* LaTaVGe2 [I-4m2]: r2SCAN plasma frequency 1.75 eV, rms Fermi velocity 2.11 ×10⁵ m/s, resistivity times mean free path 40.0 ×10⁻¹⁶ Ω m², lowest plasma frequency 1.33 eV, highest plasma frequency 1.92 eV, resistivity times mean free path along best axis 35.8 ×10⁻¹⁶ Ω m²
* Ti12PtIn3 [P4/mmm]: r2SCAN plasma frequency 2.09 eV, rms Fermi velocity 2.51 ×10⁵ m/s, resistivity times mean free path 30.0 ×10⁻¹⁶ Ω m², lowest plasma frequency 1.37 eV, highest plasma frequency 2.38 eV, resistivity times mean free path along best axis 23.6 ×10⁻¹⁶ Ω m²
* Ag7MnF12 [P-1, triclinic]: r2SCAN+U plasma frequency 0.26 eV, rms Fermi velocity 0.70 ×10⁵ m/s, resistivity times mean free path 564 ×10⁻¹⁶ Ω m², lowest plasma frequency 0.12 eV, highest plasma frequency 0.36 eV, resistivity times mean free path along best axis 302 ×10⁻¹⁶ Ω m²
* Sr2Bi4Sb [Fmmm, orthorhombic]: r2SCAN+rVV10 plasma frequency 5.75 eV, rms Fermi velocity 9.38 ×10⁵ m/s, resistivity times mean free path 14.6 ×10⁻¹⁶ Ω m², lowest plasma frequency 4.83 eV, highest plasma frequency 6.17 eV, resistivity times mean free path along best axis 12.7 ×10⁻¹⁶ Ω m²
* PrSi2 [I41/amd]: r2SCAN plasma frequency 5.46 eV, rms Fermi velocity 7.31 ×10⁵ m/s, resistivity times mean free path 13.0 ×10⁻¹⁶ Ω m², lowest plasma frequency 5.20 eV, highest plasma frequency 5.59 eV, resistivity times mean free path along best axis 12.5 ×10⁻¹⁶ Ω m²
* CaPd5Ge2 [Immm, orthorhombic]: r2SCAN plasma frequency 4.27 eV, rms Fermi velocity 5.57 ×10⁵ m/s, resistivity times mean free path 16.1 ×10⁻¹⁶ Ω m², lowest plasma frequency 3.09 eV, highest plasma frequency 5.75 eV, resistivity times mean free path along best axis 9.20 ×10⁻¹⁶ Ω m²
* Pd6InSb [P4/mmm, tetragonal]: r2SCAN plasma frequency 2.53 eV, rms Fermi velocity 5.25 ×10⁵ m/s, resistivity times mean free path 43.0 ×10⁻¹⁶ Ω m², lowest plasma frequency 2.45 eV, highest plasma frequency 2.57 eV, resistivity times mean free path along best axis 41.9 ×10⁻¹⁶ Ω m²
* Ni7Si2Sb [I4/mmm, tetragonal]: r2SCAN plasma frequency 4.18 eV, rms Fermi velocity 4.20 ×10⁵ m/s, resistivity times mean free path 12.7 ×10⁻¹⁶ Ω m², lowest plasma frequency 4.14 eV, highest plasma frequency 4.20 eV, resistivity times mean free path along best axis 12.3 ×10⁻¹⁶ Ω m²
* MgHfAu2 [Fm-3m, cubic]: r2SCAN plasma frequency 6.17 eV, rms Fermi velocity 7.46 ×10⁵ m/s, resistivity times mean free path 10.5 ×10⁻¹⁶ Ω m²
* YAgAl3 [I-4m2]: r2SCAN plasma frequency 4.09 eV, rms Fermi velocity 7.78 ×10⁵ m/s, resistivity times mean free path 24.3 ×10⁻¹⁶ Ω m², lowest plasma frequency 3.13 eV, highest plasma frequency 4.49 eV, resistivity times mean free path along best axis 21.5 ×10⁻¹⁶ Ω m²
* CaFe2SiC [Cmcm, orthorhombic]: r2SCAN plasma frequency 2.44 eV, rms Fermi velocity 2.58 ×10⁵ m/s, resistivity times mean free path 24.3 ×10⁻¹⁶ Ω m², lowest plasma frequency 1.33 eV, highest plasma frequency 3.22 eV, resistivity times mean free path along best axis 14.7 ×10⁻¹⁶ Ω m²
* SrPd4Al8 [I4/mmm, tetragonal]: r2SCAN plasma frequency 4.49 eV, rms Fermi velocity 7.39 ×10⁵ m/s, resistivity times mean free path 18.9 ×10⁻¹⁶ Ω m², lowest plasma frequency 3.84 eV, highest plasma frequency 4.78 eV, resistivity times mean free path along best axis 17.2 ×10⁻¹⁶ Ω m²
* Mn2Co5GeB2 [P4/mbm]: r2SCAN plasma frequency 2.72 eV, rms Fermi velocity 2.47 ×10⁵ m/s, resistivity times mean free path 17.9 ×10⁻¹⁶ Ω m², lowest plasma frequency 2.21 eV, highest plasma frequency 3.52 eV, resistivity times mean free path along best axis 10.9 ×10⁻¹⁶ Ω m²
* V4Co2Ir3 [C2/m, monoclinic]: r2SCAN plasma frequency 3.08 eV, rms Fermi velocity 2.41 ×10⁵ m/s, resistivity times mean free path 14.3 ×10⁻¹⁶ Ω m², lowest plasma frequency 2.29 eV, highest plasma frequency 3.94 eV, resistivity times mean free path along best axis 8.69 ×10⁻¹⁶ Ω m²
* LaCu2InSi [P4/nmm]: r2SCAN plasma frequency 4.98 eV, rms Fermi velocity 6.78 ×10⁵ m/s, resistivity times mean free path 14.9 ×10⁻¹⁶ Ω m², lowest plasma frequency 4.37 eV, highest plasma frequency 5.25 eV, resistivity times mean free path along best axis 13.4 ×10⁻¹⁶ Ω m²
* TaPd5Al2 [I4/mmm, tetragonal]: r2SCAN plasma frequency 3.49 eV, rms Fermi velocity 4.07 ×10⁵ m/s, resistivity times mean free path 18.6 ×10⁻¹⁶ Ω m², lowest plasma frequency 2.31 eV, highest plasma frequency 3.95 eV, resistivity times mean free path along best axis 13.8 ×10⁻¹⁶ Ω m²
* Au3Sn4 [C2/m, monoclinic]: r2SCAN plasma frequency 6.26 eV, rms Fermi velocity 10.2 ×10⁵ m/s, resistivity times mean free path 13.8 ×10⁻¹⁶ Ω m², lowest plasma frequency 5.41 eV, highest plasma frequency 6.66 eV, resistivity times mean free path along best axis 12.2 ×10⁻¹⁶ Ω m²
* Sc4Ir7Ge6 [Im-3m]: r2SCAN plasma frequency 2.58 eV, rms Fermi velocity 3.23 ×10⁵ m/s, resistivity times mean free path 25.4 ×10⁻¹⁶ Ω m²
* Nb3Cu3C [Fd-3m, cubic]: r2SCAN plasma frequency 3.27 eV, rms Fermi velocity 3.48 ×10⁵ m/s, resistivity times mean free path 16.3 ×10⁻¹⁶ Ω m²
* Zr3Ti2In3 [P63/mcm, hexagonal]: r2SCAN plasma frequency 1.94 eV, rms Fermi velocity 2.26 ×10⁵ m/s, resistivity times mean free path 31.9 ×10⁻¹⁶ Ω m², lowest plasma frequency 1.59 eV, highest plasma frequency 2.49 eV, resistivity times mean free path along best axis 21.1 ×10⁻¹⁶ Ω m²
* SrRh2Ge [Cmcm, orthorhombic]: r2SCAN plasma frequency 1.70 eV, rms Fermi velocity 3.42 ×10⁵ m/s, resistivity times mean free path 64.3 ×10⁻¹⁶ Ω m², lowest plasma frequency 1.40 eV, highest plasma frequency 1.85 eV, resistivity times mean free path along best axis 54.9 ×10⁻¹⁶ Ω m²
* Ca3Cu8Zn [R3m, rhombohedral]: r2SCAN plasma frequency 3.73 eV, rms Fermi velocity 4.30 ×10⁵ m/s, resistivity times mean free path 17.1 ×10⁻¹⁶ Ω m², lowest plasma frequency 3.25 eV, highest plasma frequency 4.55 eV, resistivity times mean free path along best axis 12.6 ×10⁻¹⁶ Ω m²
* PtCu4Zn5 [P4/mmm]: r2SCAN plasma frequency 7.68 eV, rms Fermi velocity 11.2 ×10⁵ m/s, resistivity times mean free path 9.81 ×10⁻¹⁶ Ω m², lowest plasma frequency 7.33 eV, highest plasma frequency 7.85 eV, resistivity times mean free path along best axis 9.14 ×10⁻¹⁶ Ω m²
* MgAg2Al [Fm-3m]: r2SCAN plasma frequency 7.64 eV, rms Fermi velocity 13.7 ×10⁵ m/s, resistivity times mean free path 11.6 ×10⁻¹⁶ Ω m²